| crystal | system | functional | remark | lower bound on log₁₀ of the uptake rate on Cl-passivated SiGe relative to that on SiO2 (T = 400 °C) | lower bound on log₁₀ of the uptake rate on Cl-passivated SiGe relative to that on SiO2 (T = 500 °C) | lower bound on log₁₀ of the uptake rate on Cl-passivated SiGe relative to that on SiO2 (T = 600 °C) | upper limit of log10 uptake-rate selectivity for Cl-terminated SiGe over SiO2 at 400 °C | upper limit of log10 uptake-rate selectivity for Cl-terminated SiGe over SiO2 at 500 °C | upper limit of log10 uptake-rate selectivity for Cl-terminated SiGe over SiO2 at 600 °C |
|---|---|---|---|---|---|---|---|---|---|
| Si0.5Ge0.5(100)-(2×1), with one Cl on each dimer atom versus amorphous SiO2 with 4.1 OH per nm² | initial uptake of SiCl4 with no inhibitor, precursor at 10 Pa | transition-state theory on optB88-vdW//r2SCAN+rVV10 (no better than guessing on published processes) | r2SCAN+rVV10 missed its lab check on sticking probabilities; first steps on ideal surfaces, not a film's selectivity; one patch of a glass that a learned potential made; the limits are for a further step that takes 1 s or no time; the reference surface relaxed to a lower form; the slab has a lower form; this approach missed its lab check on selectivity | -17.4 | -16.7 | -16.2 | -13.7 | -11.8 | -10.3 |